| Crystal | Space group | System | Method | Remark | Result |
|---|---|---|---|---|---|
| RhCo₃Pt₂ | P2/m | - | PBEsol+DMFT | - | largest lasting moment of a d shell in the paramagnet 1.097 μB; largest instantaneous moment of a d shell 1.760 μB; mass enhancement of the quasiparticles 2.343 |
| Nb3CuN | Pm-3m | - | PBEsol+DMFT | - | largest lasting moment of a d shell in the paramagnet 0.113 μB; largest instantaneous moment of a d shell 1.721 μB; mass enhancement of the quasiparticles 1.130 |
| MnRhCoSi | F4̄3m | - | PBEsol+DMFT | - | largest lasting moment of a d shell in the paramagnet 3.617 μB; largest instantaneous moment of a d shell 3.762 μB |
| V₂MoTe₆ | C2/m | - | PBEsol+DMFT | - | largest lasting moment of a d shell in the paramagnet 0.278 μB; largest instantaneous moment of a d shell 1.931 μB; mass enhancement of the quasiparticles 1.234 |
| SnMn₂S₆ | P3̄m1 | at the lattice parameters of TiMn₂S₆ | PBEsol+DMFT | - | largest lasting moment of a d shell in the paramagnet 3.156 μB; largest instantaneous moment of a d shell 3.391 μB |
| Sr₂Ru₄Si₂AsP | Amm2 | - | PBEsol+DMFT | - | largest lasting moment of a d shell in the paramagnet 0.074 μB; largest instantaneous moment of a d shell 1.411 μB; mass enhancement of the quasiparticles 1.097 |
| YHfRuAg | P4mm | - | PBEsol+DMFT | - | largest lasting moment of a d shell in the paramagnet 0.062 μB; largest instantaneous moment of a d shell 1.464 μB; mass enhancement of the quasiparticles 1.030 |
| Co₅Al₄Ge | P4/mmm | ε_[001] = -0.5%, uniaxial | PBEsol+DMFT | - | largest lasting moment of a d shell in the paramagnet 0.280 μB; largest instantaneous moment of a d shell 1.340 μB; mass enhancement of the quasiparticles 1.480 |
| YCr₂Ga₂C | P4/mmm | - | PBEsol+DMFT | - | largest lasting moment of a d shell in the paramagnet 0.924 μB; largest instantaneous moment of a d shell 2.158 μB; mass enhancement of the quasiparticles 2.052 |
| NiAu₃ | I4/mmm | - | PBEsol+DMFT | - | largest lasting moment of a d shell in the paramagnet 0.510 μB; largest instantaneous moment of a d shell 1.009 μB; mass enhancement of the quasiparticles 2.409 |
| TaNb₆Pd | Pm3̄ | - | PBEsol+DMFT | - | largest lasting moment of a d shell in the paramagnet 0.151 μB; largest instantaneous moment of a d shell 1.748 μB; mass enhancement of the quasiparticles 1.112 |
| Fe₂Ga₃ | P3̄m1 | - | PBEsol+DMFT | - | largest lasting moment of a d shell in the paramagnet 1.355 μB; largest instantaneous moment of a d shell 2.093 μB; mass enhancement of the quasiparticles 3.248 |
| MgLaNiSi₂ | I4̄m2 | - | PBEsol+DMFT | - | largest lasting moment of a d shell in the paramagnet 0.035 μB; largest instantaneous moment of a d shell 0.983 μB; mass enhancement of the quasiparticles 1.131 |
| Fe3GaSb2 | P6/mmm | - | PBEsol+DMFT | - | largest lasting moment of a d shell in the paramagnet 1.595 μB; largest instantaneous moment of a d shell 2.235 μB; mass enhancement of the quasiparticles 3.779 |
| WRu2Ga | P4/mmm | - | PBEsol+DMFT | - | largest lasting moment of a d shell in the paramagnet 0.065 μB; largest instantaneous moment of a d shell 1.488 μB; mass enhancement of the quasiparticles 1.086 |
| NbPd3 | P63/mmc | - | PBEsol+DMFT | - | largest lasting moment of a d shell in the paramagnet 0.171 μB; largest instantaneous moment of a d shell 1.774 μB; mass enhancement of the quasiparticles 1.142 |
| inverse Heusler Mn₂NiSn | - | - | PBEsol+DMFT | not the ground state | largest lasting moment of a d shell in the paramagnet 3.632 μB; largest instantaneous moment of a d shell 3.763 μB |
| Sr2CuS3 | Immm | - | PBEsol+DMFT | - | largest lasting moment of a d shell in the paramagnet 0.029 μB; largest instantaneous moment of a d shell 0.480 μB; mass enhancement of the quasiparticles 1.014 |
| CuC2N2S2 | C2/m | - | PBEsol+DMFT | - | largest lasting moment of a d shell in the paramagnet 0.047 μB; largest instantaneous moment of a d shell 0.363 μB; mass enhancement of the quasiparticles 1.007 |
| Ta2NbWC3 | R3m | - | PBEsol+DMFT | - | largest lasting moment of a d shell in the paramagnet 0.000 μB; largest instantaneous moment of a d shell 1.652 μB; mass enhancement of the quasiparticles 1.011 |
| LiRh2In | Fm-3m | - | PBEsol+DMFT | - | largest lasting moment of a d shell in the paramagnet 0.085 μB; largest instantaneous moment of a d shell 1.139 μB; mass enhancement of the quasiparticles 1.193 |
| RhPt₂Zn₄ | I4/mmm | - | PBEsol+DMFT | - | largest lasting moment of a d shell in the paramagnet 0.025 μB; largest instantaneous moment of a d shell 1.013 μB; mass enhancement of the quasiparticles 1.015 |
| Ti₂AlN | P6₃/mmc | - | PBEsol+DMFT | - | largest lasting moment of a d shell in the paramagnet 0.078 μB; largest instantaneous moment of a d shell 1.553 μB; mass enhancement of the quasiparticles 1.166 |
| thallium vanadium sulfide | I4̄3m | - | PBEsol+DMFT | - | largest lasting moment of a d shell in the paramagnet 0.053 μB; largest instantaneous moment of a d shell 1.727 μB |
| VRh₃ | R3̄m | - | PBEsol+DMFT | - | largest lasting moment of a d shell in the paramagnet 0.126 μB; largest instantaneous moment of a d shell 1.857 μB; mass enhancement of the quasiparticles 1.198 |
| MgNbGa2 | P4/mmm | - | PBEsol+DMFT | - | largest lasting moment of a d shell in the paramagnet 0.161 μB; largest instantaneous moment of a d shell 1.725 μB; mass enhancement of the quasiparticles 1.099 |
| La₂Zn₃NiAl₂ | P3m1 | - | PBEsol+DMFT | - | largest lasting moment of a d shell in the paramagnet 0.085 μB; largest instantaneous moment of a d shell 0.976 μB; mass enhancement of the quasiparticles 1.083 |
| B2 iron monoaluminide | - | - | PBEsol+DMFT | - | largest lasting moment of a d shell in the paramagnet 0.592 μB; largest instantaneous moment of a d shell 1.730 μB; mass enhancement of the quasiparticles 1.732 |
| Hf₂VS₃Se₃ | P3m1 | at the lattice parameters of Hf₂SnS₃Se₃ | PBEsol+DMFT | - | largest lasting moment of a d shell in the paramagnet 1.544 μB; largest instantaneous moment of a d shell 2.192 μB; mass enhancement of the quasiparticles 2.590 |
| CaAlNi4 | F-43m | - | PBEsol+DMFT | - | largest lasting moment of a d shell in the paramagnet 0.121 μB; largest instantaneous moment of a d shell 0.988 μB; mass enhancement of the quasiparticles 1.610 |
| Zr₆NiGa₂ | P6̄2m | at 4 GPa | PBEsol+DMFT | - | largest lasting moment of a d shell in the paramagnet 0.000 μB; largest instantaneous moment of a d shell 1.066 μB; mass enhancement of the quasiparticles 1.011 |
| CrAu₅ | Cmmm | -0.75% equibiaxial strain in (001) | PBEsol+DMFT | - | largest lasting moment of a d shell in the paramagnet 4.471 μB; largest instantaneous moment of a d shell 4.534 μB |